r2SCAN + a Boltzmann size-effect model gives Pd2LaSi2 [I4/mmm, tetragonal] (single-crystalline, (111) top surface, I ∥ [1-10], specularity parameter p = 0 at all surfaces) (remark: not checked against measurements; its bulk resistivity comes from a calculation that missed its lab check) a thin-film resistivity at 295 K (5 nm thick) of 38.4 μΩ cm, a thin-film resistivity at 295 K (10 nm thick) of 31.7 μΩ cm and a thin-film resistivity at 295 K (20 nm thick) of 28.2 μΩ cm.

r2SCAN + a Boltzmann size-effect model predicts that Li2AuIn [F-43m] ((111) top surface, current in that plane and perpendicular to [10-1], single crystal with fully diffuse surfaces) (remark: not checked against measurements; its bulk resistivity comes from a calculation that missed its lab check) has a thin-film resistivity at 295 K (5 nm thick) of 18.5 μΩ cm, a thin-film resistivity at 295 K (10 nm thick) of 13.7 μΩ cm and a thin-film resistivity at 295 K (20 nm thick) of 11.2 μΩ cm.